{"compound": "low-density amorphous InGaZnO4 (4.75 g/cm³)", "system": "Zn atom (neighbours O at 1.92 and 1.94 Å; H at 1.53 Å; nearest metal Zn at 2.87 Å; 1.53 Å from the defect) at an O vacancy holding one H (charge -1; as H on metal; the missing O was bonded to 2 In and 1 Zn; nearest metals In at 1.4 Å, In at 2.4 Å, Zn at 2.6 Å, Ga at 3.1 Å and In at 3.7 Å)", "method": "HSE06 on r2SCAN geometries", "remark": "such values missed their lab check; a learned potential made the glass; metals trap two of the electrons, and in HSE06 such forms are almost never as stable as charge +1", "⁶⁷Zn C_Q [MHz]": 52.3, "η (EFG)": 0.66}